When Bi$_3$AsSe$_3$ (P2$_1$/m) is calculated with HSE06+SOC, the undoped Seebeck coefficient (third, 600 K) is 122 μV/K and the undoped Seebeck coefficient (third, 900 K) is 123 μV/K.

When scandium rhodium silicide (ScRhSi$_2$) (Pnma) is calculated with HSE06+SOC, the undoped Seebeck coefficient (c, 300 K) is 3 μV/K, the undoped Seebeck coefficient (c, 600 K) is 4 μV/K and the undoped Seebeck coefficient (c, 900 K) is 3 μV/K.

When AgYSrTe$_2$S (Cmcm) is calculated with r2SCAN+SOC (remark: The undoped crystal's own electrons and holes change the coefficient by 10 μV/K or more up to 10¹⁸ per cm³ at 900 K, and the second set's often at heavier doping and lower temperature too. Those values hang on the gap, and on giving electrons and holes the same relaxation time. r2SCAN usually makes a gap too narrow. HSE06 gives these bands a gap of 1.39 eV), the undoped Seebeck coefficient (600 K) is 7 μV/K.

We ran HSE06+SOC on indium aluminum telluride (InAl$_3$Te$_4$) (P6$_3$mc) and found that its undoped Seebeck coefficient (a, 600 K) is -663 μV/K and its undoped Seebeck coefficient (a, 900 K) is -470 μV/K.